* a single Ti adatom on Ru(0001) under 3% of biaxial tension: r²SCAN+rVV10 distance to the closest Ru atom at the transition state for the easiest surface hop 2.33 Å, hTS of the easiest hop (zero at the clean surface's outermost atom) 1.71 Å, Bader partial charge at the lowest-barrier hop's transition state 1.10 e, adatom spin moment magnitude (Hirshfeld) at the lowest-barrier hopping saddle point 0.00 Bohr magnetons